At the LAK on r²SCAN geometries level, a hydroxyl's H at an O vacancy holding two H (charge +2) in amorphous form of In₂O₃ (remark: such values missed their lab check, which had only other elements; a learned potential made the glass) shows a ²H quadrupole coupling e²qQ/h (C_Q), average magnitude over 4 sites of 0.273 MHz, a smallest absolute ²H quadrupole coupling constant C_Q among 4 sites of 0.257 MHz, a largest absolute ²H quadrupole coupling constant C_Q among 4 sites of 0.289 MHz and a 1σ width of the distribution of ²H quadrupolar coupling (C_Q) magnitudes over 4 sites of 0.015 MHz. According to transition-state theory on r²SCAN+rVV10, the reaction O-H* + MoO2Cl2 → O-MoO2Cl* + HCl at a full inhibitor layer of hexanethiol (bound by HexSH + OH* → C6H13S* + H2O; 4.5 per nm²), less one molecule per cell, on amorphous Al₂O₃ with 7.2 OH/nm² (1.11 nm² supercell, gas pressure 10 Pa) (remark: not checked against measurements; from a constrained structure, not a true saddle; one patch of a glass that a learned potential made; the slab has a lower form; with estimated vibrations) has a log10 A (s⁻¹), reaction from the adsorbed state, 400 °C of 12.4 and a common logarithm of the forward reaction rate coefficient (per second, from the adsorbed state) at 400 °C of 5.4. According to HSE06 on r²SCAN geometries, a Zn atom (neighbours O at 1.91, 1.91 and 2.00 Å; nearest metal Zn at 2.80 Å; 4.52 Å from the defect) at an O vacancy (charge +1; the missing O was bonded to 2 Ga and 1 Zn; nearest metals Ga at 1.9 Å, Zn at 1.9 Å, Ga at 2.5 Å, Zn at 3.0 Å and Ga at 3.4 Å) in a-GaZnO (Ga:Zn = 1:1) (remark: a learned potential made the glass; this form is never the stable one in HSE06) has an integrated s spin density within the atom's PAW sphere of 0.002 electrons, a p-orbital spin population in the atom's PAW sphere of 0.001 electrons and a net spin of d character in the atom's projector augmented-wave sphere of 0.001 electrons. At the B2GP-PLYP-D3(BJ)//ωB97X-D3(BJ) level, the gas-phase ion-pair formation e⁻ + TeOF2 → TeOF⁺ + F⁻ + e⁻ (remark: not checked against measurements) shows a thermochemical reaction threshold ΔE(0 K) of 9.98 eV. At the DFT-r2SCAN level, oxygen vacancy in low-density amorphous InGaZnO₄ (5.24 g/cm³) (averaged over the O sites of 2 Ga + 2 Zn type) (remark: a learned potential made the glass; not checked against measurements) shows a relative energy with respect to the average oxygen site, charge +2 of 0.37 eV. According to DFT-PBEsol, the step along [010] on the (100) surface of titanium nitride (TiN) [Fm-3m] (obtained from the unreconstructed stepped (301) surface with single-layer steps and 6.3 Å terraces) (remark: rough, as it depends on the slab's thickness; such dipoles came out smaller than the few measured ones) has a step-induced dipole moment μ per edge repeat (μ > 0 lowers the work function) of -0.008 D. According to HSE06 (partly with r²SCAN force constants) + T-matrix and Boltzmann transport, B on Zr's site in monoclinic ZrO2 [P21/c] (charge -1, B relaxed off the site, like an interstitial beside a vacancy, no free-carrier scattering, 1e20 defects/cm³, averaged over directions) (remark: the same calculation in r2SCAN missed its lab check on dopants that give free carriers; the defect's scattering is probably a little low; the host's anharmonic force constants fit less well than usual) has a kL (T = 200 K) of 12.6 W m-1 K-1, a kL (T = 400 K) of 6.96 W m-1 K-1 and a kL (T = 600 K) of 5.07 W m-1 K-1. According to rev-vdW-DF2, the reaction I2* → 2 I* on Al/Sc-terminated Al3Sc(111) (remark: this method missed its lab check; no saddle, as the path falls straight to the products; a reactant or product has no intact minimum) has a barrier along the proposed path, relative to the gas-phase reactant of -1.72 eV. At the RPBE//r²SCAN+rVV10 level, the reaction Si-H* + AlCl3 → Si-AlCl2* + HCl (ligand exchange on a hydrogen-ended surface) on silicon (100)-(2×1) surface, dimer dangling bonds each saturated by one H (in-plane supercell area 1.18 nm²) (remark: not checked against measurements) shows an E_ads of the unreacted molecule (negative = bound) of 0.06 eV, a reaction energy ΔE, separated reactants → separated products of 1.13 eV, a pre-desorption reaction energy, from separated reactants to adsorbed products of 1.08 eV and a ΔE_des of the gaseous product of 0.04 eV. According to DFT-PBEsol, Ca-Si divacancy in CaSi [Cmcm] (remark: the same calculation in r2SCAN missed its lab check on diffusion in compounds) has an effective defect formation energy in the stoichiometric compound at 300 °C of 2.51 eV. At the RPBE//rev-vdW-DF2 level, MoO2Br2 adsorbed on Mo/N-terminated β-Mo2N(001) (remark: the same calculation in rev-vdW-DF2 missed its lab check on binding energies) shows a harmonic-oscillator adsorption free energy at 10 Pa, 200 °C of -2.12 eV, a harmonic-oscillator adsorption free energy at 10 Pa, 300 °C of -1.81 eV and a harmonic-oscillator adsorption free energy at 10 Pa, 400 °C of -1.52 eV. According to r²SCAN+rVV10, O₃/anatase-TiO₂(101), clean surface (molecular adsorption, coverage 0.86 nm⁻²) has an adsorbate charge state from Bader charge analysis (net charge, electron gain negative) of -0.01 e and a VL shift upon adsorption of -0.13 eV. According to r²SCAN-D4//ωB97X-D3(BJ), the electron-attachment-induced cleavage of vapor-phase SiHFI into neutral SiFI and the atomic hydrogen anion (remark: not checked against measurements) has a thermochemical reaction threshold ΔE(0 K) of 1.48 eV. According to DFT-r2SCAN, V on Si's site at the Si core of the basal 30° Shockley partial in SiC [P63mc] (4H polytype, Burgers vector 1/3⟨1-100⟩, line along ⟨11-20⟩, glide plane (0001), core structure: glide set, with its core atoms paired along the line, one defect per 12.3 Å of line) (remark: this method missed its lab check in Si) has a segregation energy to the dislocation with EF at VBM + 0.44 eV, sign chosen so that positive means attraction of 0.48 eV and a segregation energy to the dislocation with EF at VBM + 2.44 eV, sign chosen so that positive means attraction of 0.71 eV. According to HSE06 on r²SCAN geometries, an O atom (bonded to 2 In and 2 Zn; 3.37 Å from the defect) at an O vacancy (charge 0; the missing O was bonded to 2 In and 1 Zn; nearest metals In at 1.7 Å, Zn at 1.7 Å, In at 1.8 Å, Zn at 3.4 Å and Zn at 3.5 Å) in a-InZnO (In:Zn = 1:1) (remark: such values missed their lab check; a learned potential made the glass) has a ¹⁷O quadrupolar coupling constant C_Q of 1.79 MHz. At the LC-ωPBE-D3(BJ)/SMD//B3LYP-D4 level, the aqueous-phase oxidation of GeH(SiH₃)F-SiH₃ (a model cluster for SiGe) with H₂O₂ at the Ge-Si bond (3 more waters included explicitly, 1 mol dm⁻³ etchant, oxidation proceeds stepwise) (remark: this method missed its lab check; ωB97M-V's barriers for Ge and SiGe are far above those from measured etch rates) shows a Gibbs free energy barrier at 25 °C (largest rise from the reactants or any preceding minimum) of 127.0 kJ mol⁻¹ and a log10 k (Eyring, per bond, k in s⁻¹, 25 °C, 1 M etchant) of -9.5.